CuTaO3 (C2/m) was studied in strained cells' stresses (r2SCAN+U), where its longitudinal modulus M passed to AMSET equals 104 GPa. Within r2SCAN+U+rVV10, without spin-orbit coupling, at 300 K, rhombohedral barium fluorotitanate (No. 166) is found to have an electron DOS mass of 13.27 mₑ and a DOS effective mass md* for holes of 3.82 mₑ. SrAu2Sb2 (P21/m) was studied in phonons alone in PBEsol, at 300 K, where its electron MFP at 300 K equals 6.3 nm. Within vdW-DF3-opt2, cubic Pb3CdSe4 (No. 221) is found to have a net spin moment of 0.00 Bohr magnetons per atom. monoclinic Bi(TeO3)I (No. 14) was studied in hybrid DFT (HSE06), where its calculated min. direct gap equals 3.37 eV. monoclinic Li5NbO5 (No. 12) was studied in hybrid DFT (HSE06), where its calculated energy gap equals 5.07 eV. Within r2SCAN, with independent particles, Nd2Ho2Ir3 (R-3m) is found to have an extinction coefficient k of the film at 193 nm of 2.46, a n (film, λ = 193 nm) of 1.55 and a thickness for OD 3 at 193 nm of 44 nm. orthorhombic FeCo3Ge (No. 63) was studied in r2SCAN+DMFT at 600 K with a fixed double counting, where its visible light transmittance of a 10 nm metal film (DMFT) equals 25 %, its band gap in the paramagnetic state (DMFT optics) equals 0.0 eV, its optical spectral weight ratio SW_DMFT/SW_band (0.5 eV cutoff) equals 61 %, its optical absorption coefficient α at λ = 5000 nm (DMFT) equals 25.8 per μm, its reflectance at a wavelength of 5000 nm from dynamical mean-field theory equals 82 % and its flat-surface solar absorptivity calculated by DMFT equals 39 %. A (11-1) slab of monoclinic Zr3SnO8 (No. 3) was studied in DFT (r2SCAN), where its γ_surf equals 1.37 J m-2. tetragonal BaY2PdO5 (No. 127) was studied in Boltzmann equation in r2SCAN, where its fractional contribution of intermode tunnelling to κph at T = 300 K from the phonon Boltzmann equation in r2SCAN equals 16.02 %, its lattice thermal conductivity anisotropy ratio κ_max/κ_min at 300 K (BTE, r2SCAN) equals 1.35, its minimum over directions of the lattice thermal conductivity κl at 300 K from r2SCAN Boltzmann transport equals 2.87 W/(m K), its mean phonon Γ/ω (r2SCAN, 300 K) equals 3.2 % and its average lattice thermal conductivity at 300 K from the Boltzmann transport equation with r2SCAN equals 3.21 W/(m K). A (10-17) slab of rhombohedral Li4YAs2 (No. 166) was studied in DFT (r2SCAN), where its γ_surf equals 0.69 J m-2. hexagonal Zr6ZnBi2 (No. 189) was studied in Ziman's formula (on r2SCAN's electron-phonon coupling, with PBEsol's spin-orbit correction), where its relative temperature coefficient of the electron-phonon resistivity, d(ln ρ)/dT, at 300 K equals 0.357 % per K.